formula; symmetry; functional; average linear CTE (300–1200 K, MD with a DFT-corrected MLIP) [ppm/K]
SnVO4; Cmmm; PET-OMat corrected by r2SCAN, by classical dynamics; 8.7
calcite-type BO₃V; -; PET-OMat corrected by r2SCAN, by classical dynamics; 9.0